[r2SCAN with half a core hole] In-Ga-Zn oxide (amorphous, 3:2:1 metal atomic ratio), O atom (neighbours Ga at 1.89 Å (which has 3 O), Zn at 1.93 Å (4 O), In at 2.11 Å (5 O); 3.18 Å from the defect) at an O vacancy (charge 0; the missing O was bonded to 2 In, 1 Ga and 1 Zn; nearest metals Zn at 1.7 Å, Ga at 1.7 Å, In at 2.6 Å, In at 3.0 Å and In at 3.7 Å) (remark: such values missed their lab check; a learned potential made the glass): O K-edge XANES onset shift (same atom, with defect minus without) = -0.55 eV, ΔE_centroid (O K-edge XAS, relative to the same atom without the defect) = -0.04 eV